gaseous SnCl, name: tin monochloride
functional: ωB97X-D3(BJ)
zero point energy (ZPE): 0.022 eV
harmonic frequency ωe: 362 cm⁻¹

cleavage of the B–O bond in the borosilicate glass model cluster BF2–OSi(OH)3 by aqueous F⁻, 3 further explicit waters, etchant at 1 mol/L, associative path
functional: PBE0-D3(BJ)/SMD//B3LYP-D4
remark: this method missed its lab check
Gibbs free energy of association of the separated reactants into the reactant complex at 25 °C: 10.8 kJ mol⁻¹
ΔG(INT1, adduct) at 25 °C relative to separated reactants: -50.3 kJ mol⁻¹
ΔG(separated reactants → TS2) at 25 °C (H transfer): 25.3 kJ mol⁻¹
Gibbs energy ΔG of the 2nd intermediate (addition complex) relative to the infinitely separated reactants at 25 °C: -3.2 kJ mol⁻¹
Gibbs energy of the third transition state relative to the separated reactants (B-F forms and B-O breaks, 25 °C): 61.3 kJ/mol
ΔG of the product complex vs. separated reactants (25 °C): -67.9 kJ mol⁻¹

initially bare monoclinic HfO2 (-111) surface after exchanging 0.8 O nm⁻² for 2 F apiece, reaction O(surface) + 2 HF(g) → 2 F(surface) + H2O(g), 1.31 nm² cell
functional: HSE06//r²SCAN+rVV10
remark: not checked against measurements
cumulative average reaction energy up to this coverage, starting from zero: -2.33 eV

quartz (SiO2) (space group P3221, trigonal), S_{O}-Vac_{O} pair, net spin 1 μB at charge -1 and 0 μB at charge -2, in a metastable form at charge -2
functional: HISS
remark: the same atoms are lower as another defect; such values missed their lab check
Franck–Condon energy EFC in final charge state -1, from the ground-state geometry of initial charge state -2: 2.31 eV
electron–phonon coupling strength (Huang–Rhys factor) in charge state -1, from the geometry of charge state -2: 63
effective vibrational energy ħΩ of the charge -1 state along the -1/-2 configuration coordinate: 33 meV
Franck–Condon energy EFC in final charge state -2, from the ground-state geometry of initial charge state -1: 1.56 eV
electron–phonon coupling strength (Huang–Rhys factor) in charge state -2, from the geometry of charge state -1: 33
effective vibrational energy ħΩ of the charge -2 state along the -1/-2 configuration coordinate: 41 meV

Al2O3 (space group R-3c), corundum-type structure, in shear on (0001) along [2-1-10], other stresses relaxed
functional: r2SCAN meta-GGA
strain energy at 1.4% shear strain: 0.8 meV per atom
strain energy at 3.5% shear strain: 4.9 meV per atom
strain energy at 7% shear strain: 19.1 meV per atom
strain energy at 10.5% shear strain: 41.9 meV per atom
strain energy at 14% shear strain: 71.4 meV per atom
strain energy at 17.5% shear strain: 104.8 meV per atom

Cu2O(100) model of the Cu native oxide, with 5.6 bridging OH sites per nm², reaction O-H* + MoCl5 → O-MoCl4* + HCl at a full inhibitor layer of bis(dimethylamino)dimethylsilane (bound by SiMe2(NMe2)2 + H* → SiC4H12N* + C2H7N; 1.4 per nm²), 1.43 nm² cell
functional: r²SCAN+rVV10
remark: not checked against measurements
energy change of reaction from isolated reactants to adsorbed products: -2.36 eV
E(separated products) − E(separated reactants): -1.86 eV

gas-phase dissociative ionization e⁻ + InCl3(thf) → InCl2(thf)⁺ + Cl + 2 e⁻, thf: tetrahydrofuran
functional: ωB97M-V//ωB97X-D3(BJ)
remark: not checked against measurements
thermochemical threshold at 0 K: 10.73 eV

HF attack on a Ga(OH)2(H2O)-PH2 cluster representing GaP with Ga–P bond rupture in aqueous medium, no further explicit waters, etchant at 1 mol/L, a path on which the metal first binds the new group
functional: DLPNO-CCSD(T)/CBS//B3LYP-D4 plus ωB97M-V/SMD solvation
remark: this method missed its lab check; the change with temperature is unreliable; the metal has fewer neighbors than in many solids, so may react far more easily than its film; the metal may hold too few waters; ωB97M-V's barriers on metals are below measured ones
log10 of the reaction rate per bond in 1/s from the Eyring equation at 80 °C with 1 M etchant: 0.6

gas-phase reaction MgCl(SH) → MgCl + SH
functional: a collision-limit estimate on ωB97M(2)//PBE0-D3(BJ)
remark: not checked against measurements
log10 of an upper bound on the high-pressure rate constant in s⁻¹ at 200 °C: -20.2
log10 of an upper bound on the high-pressure rate constant in s⁻¹ at 300 °C: -13.8
log10 of an upper bound on the high-pressure rate constant in s⁻¹ at 400 °C: -9.3

HF + Hf(OH)3(OAl(OH)2(H2O)) → Al(OH)3(H2O) + HfF(OH)3 (in water), undissociated molecules at 1 mol/L in pure water, no explicit solvent
functional: r²SCAN-D4/SMD//B3LYP-D4
remark: checked against only a few measurements; the continuum hydrates HF too weakly
free energy of reaction ΔGr (T = 25 °C): -40.4 kJ mol⁻¹

gas-phase proton-transfer reaction SiHCl3 + (CH3)3CNH2 → SiCl3NHC(CH3)3 + H2
functional: ωB97X-D3(BJ)
change in entropy from reactants to products at 298 K and 1 bar: -51.0 J/(mol K)
ZPE contribution to the enthalpy of reaction: -20.8 kJ mol⁻¹

the aqueous conversion of [Hf(O2)(OH)4(H2O)]²⁻ (distorted pentagonal bipyramidal, singlet, ligand bound by 2 O) to [Hf(O2)(OH)4]²⁻ (trigonal prismatic, singlet, ligand bound by 2 O), balanced by liquid water; ligand, in any protonation state: peroxide
functional: LC-ωPBE-D3(BJ)/SMD//B3LYP-D4 with no outer waters
remark: not checked against measurements
standard Gibbs free energy change at 25 °C: -10.7 kJ mol⁻¹

isolated neutral Co–Pd atom pair, lowest electronic state found, spin-unrestricted
functional: scalar-relativistic r²SCAN
expectation value of the total spin-squared operator S² at r = 0.3 Å: 0.90
expectation value of the total spin-squared operator S² at r = 0.35 Å: 0.76
expectation value of the total spin-squared operator S² at r = 0.4 Å: 0.76
expectation value of the total spin-squared operator S² at r = 0.45 Å: 0.77
expectation value of the total spin-squared operator S² at r = 0.5 Å: 0.77
expectation value of the total spin-squared operator S² at r = 0.6 Å: 3.75

W-substitutional Mg in freestanding ML 2H-WS2
functional: r²SCAN+rVV10
remark: such values missed their lab check
double acceptor level (-2/-1) above Ev: 2.06 eV
double acceptor level (-2/-1) below Ec: -0.08 eV
(-1/-2) charge transition level relative to the vacuum level: -3.90 eV

thermal NiSi ALD (substrate: Ni/Si-terminated NiSi(111), sequence: Ni(CH2CHCH2)Cp/purge/SiH4/purge), doses: 10 Pa for 2 s then 100 Pa for 10 s, with 5 s purges
functional: a mean-field microkinetic model on r²SCAN+rVV10//rev-vdW-DF2 (worse than guessing on published processes)
remark: this model missed its lab check; the model has no sink for the precursor's carbon, so any that stays limits growth; no growth of NiSi, with solid C favoured; that may be false, as this functional puts deposition too far uphill; not yet steady
net growth per cycle of nickel at a deposition temperature of 100 °C: 0.00 atoms/nm²
net growth per cycle of silicon at a deposition temperature of 100 °C: 0.00 atoms/nm²
net growth per cycle of nickel at a deposition temperature of 200 °C: 0.014 atoms/nm²
net growth per cycle of silicon at a deposition temperature of 200 °C: 0.027 atoms/nm²
net growth per cycle of nickel at a deposition temperature of 300 °C: 0.020 atoms/nm²
net growth per cycle of silicon at a deposition temperature of 300 °C: 0.040 atoms/nm²

dissociation of PbS2⁻ into PbS and S⁻ in the gas phase
functional: ωB97M-V//ωB97X-D3(BJ)
remark: not checked against measurements
fragmentation energy at 0 K: 2.06 eV

non-crystalline In–Ga–Zn oxide with [In]:[Ga]:[Zn] = 1:1:2, Zn atom (with a share of the trapped electrons; neighbours O at 1.94, 1.96 and 2.16 Å; nearest metal Zn at 2.53 Å; 2.77 Å from the defect) at interstitial H (charge -1; as a hydroxyl; nearest metals Ga at 2.5 Å, Zn at 2.8 Å, In at 2.9 Å, Ga at 3.0 Å and Zn at 3.3 Å)
functional: LAK on r²SCAN geometries
remark: such values missed their lab check; a learned potential made the glass; metals trap two of the electrons, and in HSE06 such forms are almost never as stable as charge +1; includes a lasting rearrangement of the glass
⁶⁷Zn quadrupole coupling C_Q (eQV_zz/h): 22.9 MHz
quadrupolar asymmetry: 0.76

zinc-blende SiGe, H_{i}-H_{i} pair, an ordered alloy, charge 0, C2v symmetry, local vibrational mode: the 3rd highest of 4, mainly a rattling of the whole H2 molecule
functional: RPBE at r²SCAN's lattice
harmonic mode frequency ω (64-site supercell, Brillouin zone sampled at one point): 707 cm⁻¹

SiMe2Cl2 adsorbed on Ru(0001), with a quarter layer of O in hcp hollows (2×2), coverage 0.99 per nm², intact
functional: r²SCAN+rVV10
remark: at best metastable, as a reacted form is lower in r2SCAN+rVV10
deformation energy of the surface: 0.03 eV
energy cost of distorting the adsorbate from its free geometry to its adsorbed geometry: 0.08 eV
interaction energy of the deformed adsorbate and surface: -1.06 eV
E_ads,nl (nonlocal dispersion part of the adsorption energy): -0.49 eV

hexagonal MoS2 (2H, P63/mmc) with 6.25% Br occupancy of the S site (2.3×10²¹ Br atoms/cm³), bulk layered crystal, periodic array of neutral dopants, at the undoped r2SCAN+rVV10 lattice
functional: r²SCAN+rVV10
remark: not checked against measurements
⟨Δa/a⟩ expected on full cell relaxation: 0.426 %
lattice strain Δc/c₀ at zero stress: 0.726 %
fractional change in lattice spacing normal to c if the supercell were relaxed: 0.277 %
relative change in lattice parameter per unit dopant concentration: 1.85 Å^3
computed strain-induced band-gap shift (dopant lattice strain only): 0.034 eV

4H-SiC, O_{C}-O_{i} pair, 4H polytype, charge +2, Cs symmetry, local vibrational mode: the 2nd highest of 2, in a phonon gap
functional: r2SCAN meta-GGA
kinetic energy distribution (KED) fraction of the mode for the defect O nearest Si: 0.52
fractional contribution to the mode kinetic energy from a C neighbour 1.46 Å away from the O of the defect: 0.07
squared amplitude of the normalised mass-weighted eigenvector on a Si atom 1.80 Å from the defect O, larger of 2 such values: 0.05
fraction of the mode's kinetic energy on a Si atom 1.80 Å from the defect's O atom (smaller fraction of 2 such atoms): 0.05
kinetic energy distribution (KED) fraction of the mode for the defect O nearest C: 0.04
angle of the vibration direction to the c-axis for the defect's oxygen atom nearest to silicon: 39 deg

wurtzite AlN (space group P63mc, hexagonal), point defect C_{N}
functional: HSE06 hybrid DFT
remark: not checked against measurements
FWHM at 300 K of the luminescence from electron capture by a centre of charge 0: 0.66 eV

additional F atom in a-Ti35Al15N50, in one cell, at the highest saddle of the easiest endless path, with nearby atoms Ti 1.91, Al 1.93, Ti 2.41 Å away
functional: r2SCAN meta-GGA
remark: a learned potential made the glass; no mode is imaginary here, as the unstable one also moves the host
lowest of the three F vibrational frequencies with host atoms fixed: 33 cm⁻¹
rigid-host ν_vib(F) for the middle of the three modes: 379 cm⁻¹
vibrational frequency ν_max of F (highest of 3 modes, fixed host): 550 cm⁻¹

gaseous Hf(NMe2)3(iPr-amd), iPr-amd: N,N'-diisopropylacetamidinato
functional: PBE0-D3(BJ)
min. d(Hf-N) (central atom–ligand): 2.031 Å
longest center-to-ligand Hf-N distance: 2.306 Å
IAO partial charge of the central Hf atom: 1.39 e
Bader charge of the central Hf atom: 2.50 e

HfZrO4 (space group P-1, triclinic), point defect Pb_{Hf}, an ordered alloy
functional: r²SCAN with HSE06 band edges
remark: a further charge may be stable
highest stable charge state: 0.00 e
lowest stable charge state q: -2 e

cyclo[C(CC)CCH(O)CCHCH] adsorbed on Mo(111)
functional: optB88-vdW//rev-vdW-DF2
remark: the same calculation in rev-vdW-DF2 missed its lab check
ΔEf (vs. CH4(g), H2O(g), H2(g)): 7.85 eV

gas-phase reaction N2O → N2 + O
functional: rev-vdW-DF2//PBE0-D3(BJ)
remark: not checked against measurements
298 K enthalpy of reaction: 258.8 kJ mol⁻¹

amorphous Si3N4 with 4.3 NH2 and 4.3 NH per nm², reaction N-H* + Ru(EtCp)2 → N-Ru(EtCp)* + EtCpH (Ru(EtCp)2 = bis(ethylcyclopentadienyl)ruthenium) at a full inhibitor layer of acetylacetone (enol) (bound by Hacac + NH2* → C5H7O2* + NH3; 3.4 per nm²), less one molecule per cell,, 1.16 nm² cell, gas at 10 Pa
functional: transition-state theory on rev-vdW-DF2//r²SCAN+rVV10
remark: not checked against measurements; its edge-sharing tetrahedra may be unusually reactive; one patch of a glass that a learned potential made; the slab has a lower form; with estimated vibrations
Arrhenius activation energy of the surface reaction starting from the adsorbed state at 250 °C: 3.24 eV
log10 of the first-order rate constant for reaction of the adsorbed species, in s⁻¹, at 250 °C: -18.3
base-10 logarithm of the reverse rate coefficient in s⁻¹ at 250 °C: 7.6
log10 of the reactive uptake coefficient at 250 °C: -30.3

amorphous InGaZnO4 with a low mass density of 5.53 g cm⁻³, O atom (bonded to 1 In and 3 Zn at 1.99 to 2.20 Å), defect-free, quenched sample 4
functional: r2SCAN meta-GGA
remark: such values missed their lab check; a learned potential made the glass
nuclear quadrupole coupling constant C_Q of ¹⁷O: -1.73 MHz
quadrupolar asymmetry: 0.61

CFBrI + I⁺ + 2e⁻ channel in the electron ionization of gas-phase CFBrI2
functional: B2GP-PLYP-D3(BJ)//ωB97X-D3(BJ)
remark: this method's mean absolute error is over its lab check's limit
thermochemical threshold at 0 K: 12.10 eV

(11-20)-plane 180° domain wall of wz-CuI, the armchair inversion boundary, at -3% biaxial strain across the polar axis
functional: LDA on r²SCAN+rVV10 geometries
remark: not checked against measurements; a lower form on the path isn't counted
DW energy: -19.2 mJ/m²

threefold-coordinated Si atom with one dangling bond and three O neighbours, near the interface between SiO2 and Si0.75Ge0.25(001) strained to the Si lattice, 3.6 Å into the amorphous SiO2 from interface 2
functional: HSE06 hybrid DFT
remark: one site in one model; this method missed its lab check
Fermi contact coupling of 29Si at the atom carrying the most spin, charge state 0: -1169.2 MHz